DFT results

ZrO2(-111) (monoclinic, hydroxylated, bridging OH at 4.5 nm⁻²), surface Zr atom (bonded to 8 O; 1.9 Å below the adsorbate-free surface's top heavy atom) beside intact adsorbed CF3COOH, coverage 0.75 per nm²
functional: r²SCAN ΔSCF on r²SCAN+rVV10 geometries
remark: its lab check passed, but had no case like this; at best metastable, as a reacted form is lower; a bond of the surface opens; less sure for a transition metal in a compound
core-level Zr 3d5/2 binding-energy shift (relative to the substrate's own line): 0.21 eV
initial-state part of the Zr 3d5/2 shift (relative to the substrate's own line): 0.15 eV
final-state (screening) part of the Zr 3d5/2 shift (relative to the substrate's own line): 0.06 eV